DFT results

## SiO2(101) (α-cristobalite, 4.9 single silanols/nm²), band of the rock of CH3 bonded to N (mixed with the bend of OH bonded to Si; umbrella of CH3 bonded to Si; the highest in wavenumber of 4 such; one mode per cell) at the reacting site after the step O-H* + SiMe2(NMe2)2 → O-SiMe2(NMe2)* + HNMe2, 1.6 nm² cell
r2SCAN+rVV10 results
remark: not checked against measurements; the product may have lower forms
infrared intensity (per cell, field normal to the surface): 9.0 km/mol

## (OH + H)/Si(100)-(2×1) (one pair per dimer, all OH on one side of the row), F atom (in C2HF3O2; bonded to C; one of 3 alike) of reacted CF3COOH (inserted into a surface Si-Si bond), coverage 0.85 per nm²
r2SCAN ΔSCF on r2SCAN+rVV10 geometries results
remark: not checked against measurements; other products may be lower
core-level F 1s binding-energy shift (relative to F bonded to C in gaseous CF3COOH): -1.98 eV
initial-state part of the F 1s shift (relative to F bonded to C in gaseous CF3COOH): -0.41 eV
final-state (screening) part of the F 1s shift (relative to F bonded to C in gaseous CF3COOH): -1.57 eV

## IGZO (InGaZnO4) [P2/m, #10], Tc dopant on a Ga site, Ga and Zn ordered in rows, charge +2, spin 1, about Cs symmetry, nucleus: Tc with 5 O at 1.78 to 2.10 Å, part of the defect and with the most spin
DFT-HSE06 results
remark: transition-metal guests' couplings missed their lab check; the orbital term is left out, and may be large
principal ⁹⁹Tc hyperfine value (smallest in size): -193 MHz
principal ⁹⁹Tc hyperfine value (middle in size): -387 MHz
principal ⁹⁹Tc hyperfine value (largest in size): -393 MHz
core-polarization part of the isotropic ⁹⁹Tc hyperfine coupling: -77.5 MHz

## CCHCCHC* → CCHC* + CHC* on Ru(0001) precovered with 9.8 O atoms/nm², 1.02 nm² cell
harmonic transition-state theory on optB88-vdW//rev-vdW-DF2 results
remark: the same calculation in rev-vdW-DF2 missed its lab check on clean surfaces' barriers; the layer rearranges into a higher form than its reference, and a lower one may exist; no saddle was found on the path
log10 of the forward rate constant in s⁻¹ (200 °C): -5.1
log10 of the forward rate constant in s⁻¹ (300 °C): -1.7
log10 of the forward rate constant in s⁻¹ (400 °C): 0.6
log10 of the backward rate constant in s⁻¹ (300 °C, per site at unit coverages): 3.2

## rearranged clean β-Ga2O3(010) + 2.9 adsorbed HCl per nm², reaction HCl(g) → HCl(surface, split or whole), 1.37 nm² cell
r2SCAN+rVV10 results
remark: not checked against measurements
mean reaction energy (from zero up to this coverage): -2.45 eV
mean reaction energy (from 0.7 per nm² up to this coverage): -2.46 eV

## bare amorphous HfO2, reaction Hf(tfac)3* + Htfac(g) → Hf(tfac)4* + H* (on O) (tfac = trifluoroacetylacetonate) at a top Hf atom (originally bonded to 5 O), 1.19 nm² cell
HSE06-D3(BJ)//r2SCAN+rVV10 results
remark: not checked against measurements; a state may be metastable; crowded by its periodic images; one patch of a glass that a learned potential made
reaction energy of the ligand's uptake: -0.49 eV

## gas-phase dissociative electron attachment e⁻ + NiCl2(cod) → NiCl(cod) + Cl⁻, cod: 1,5-cyclooctadiene
r2SCAN-D4//ωB97X-D3(BJ) results
remark: not checked against measurements
thermochemical threshold energy at 0 K: -0.91 eV

## β-Si3N4(0001) with surface group densities of 6.0 nm⁻² (OH) and 6.0 nm⁻² (NH), reaction O-H* + Ru(EtCp)2 → O-Ru(EtCp)* + EtCpH (Ru(EtCp)2 = bis(ethylcyclopentadienyl)ruthenium) at a full inhibitor layer of bis(dimethylamino)dimethylsilane (bound by SiMe2(NMe2)2 + H* → SiC4H12N* + C2H7N; 2.0 per nm²), less one molecule per cell,, 1.50 nm² cell, gas at 10 Pa
transition-state theory on r2SCAN+rVV10 results
remark: not checked against measurements; from a constrained structure, not a true saddle; the slab has a lower form; with estimated vibrations
Arrhenius activation energy of the reaction from the adsorbed state (250 °C): 1.44 eV
log10 of the prefactor of the reaction from the adsorbed state in s⁻¹ (250 °C): 13.2
log10 of the rate constant of the reaction from the adsorbed state in s⁻¹ (250 °C): -0.7
log10 of the reaction probability per collision (250 °C): -17.0

## Pt3Ge [I4/mcm], r2SCAN structure
r2SCAN + Boltzmann transport with a constant mean free path results
remark: this method missed its lab check; the lattice has imaginary phonons at 295 K in one or more functionals; the bands' parts of the mean Hall coefficient nearly cancel, so unequal scattering could change even its sign
apparent carrier density from the size of the mean Hall coefficient at 295 K: 1.51 ×10²² cm⁻³
Hall mobility at 295 K per nm of mean free path: 0.716 cm²/(V s)

## reaction MoHCp(CO)3* → MoH(CO)3* + (Cp)* on Mo(110)
optB88-vdW//rev-vdW-DF2 results
remark: the same calculation in rev-vdW-DF2 missed its lab check; it probably has a faster way to split; only an estimate, as no saddle converged; further bonds break past the saddle
activation barrier from the adsorbed reactant: 2.41 eV
energy of the transition state relative to the gas-phase reactant: -2.82 eV